{"formula": "TaPd₆Bi", "sg": "P4/mmm", "case": "Cd-for-Pd substitution (next to 8 Pd and 4 Ta), 1 out of 24", "xc": "optPBE-vdW", "density of states within about 0.4 eV of the Fermi energy [states/eV per atom]": 0.648}
{"formula": "Hf2V3Co", "sg": "R-3m", "xc": "r2SCAN meta-GGA", "remark": "doubtful: the average over energy may be far from the value at the Fermi level itself, and can even change the other way", "density of states within about 0.4 eV of the Fermi energy [states/eV per atom]": 0.892}
{"formula": "6H-Ba₃SrTa₂O₉", "xc": "HSE06 hybrid DFT", "theoretical largest E_g near the Fermi energy [eV]": 5.359, "theoretical ε(lowest unoccupied) − ε(highest occupied) [eV]": 5.359}
{"formula": "TiSe (titanium(II) selenide)", "sg": "P6̄m2", "case": "(112̄0) surface plane, d_slab = 8.4 Å", "xc": "r2SCAN meta-GGA", "surface energy σ [J m⁻²]": 1.3}